DFT results

Q: What does anisotropic Eliashberg theory in r2SCAN give for Ti3GeN2 in P63/mmc?
A: The superconducting transition temperature from anisotropic Eliashberg theory in r2SCAN, including any correction for spin-orbit coupling is 3.6 K.

Task: estimate the anisotropic Eliashberg theory in r2SCAN result for CuLa$_{3}$N$_{3}$ in P4/mmm.
Answer: superconducting transition temperature from anisotropic Eliashberg theory in r2SCAN, including any correction for spin-orbit coupling 0.0 K

Q: What does anisotropic Eliashberg theory in r2SCAN give for Cs7Ag4 in C2/m (spin-orbit: if heavy)?
A: The superconducting transition temperature from anisotropic Eliashberg theory in r2SCAN, including any correction for spin-orbit coupling is 0.0 K.

Task: estimate the anisotropic Eliashberg theory in r2SCAN result for B$_{4}$CaMg in P6/mmm (spin-orbit: if heavy).
Answer: superconducting transition temperature from anisotropic Eliashberg theory in r2SCAN, including any correction for spin-orbit coupling 51.3 K